First-principles data

Q: What does DFT-r2SCAN give for La3CO2 in Fddd?
A: The mean Bader basin volume (La) is 20.9 Å³, the mean Bader basin volume (C) is 18.8 Å³ and the mean Bader basin volume (O) is 14.6 Å³.

Task: estimate the DFT-r2SCAN result for Y<sub>2</sub>Cu<sub>3</sub>ZnAl<sub>4</sub> in P-4m2.
Answer: mean Bader basin volume (Y) 16.1 Å³, mean Bader basin volume (Cu) 24.4 Å³, mean Bader basin volume (Zn) 21.2 Å³ and mean Bader basin volume (Al) 11.7 Å³